Simulation summary

| formula | space group | system | functional | remark | result |
|---|---|---|---|---|---|
| Hf2S2SeTe | Pm | Pm order with 60% unlike pairs | rVV10 | - | volume 26 Å³ per atom |
| WVS2Se2 | No. 187 | - | r²SCAN+D3(BJ) | - | elastic constant C13 12.30 GPa; elastic constant C33 50.03 GPa; elastic constant C44 15.20 GPa; largest spin moment on one atom 0.981 μB; Poisson's ratio (Hill average) 0.210 |
| ordered Ba0.25Sr0.5Ca0.25Te | No. 10 | - | optB88-vdW | doubtful: it includes the strain energy of another functional's geometry | formation energy -1.8 eV per atom |
| In | No. 229 | - | PBEsol | doubtful | mean Fermi velocity 15.40 10⁵ m/s |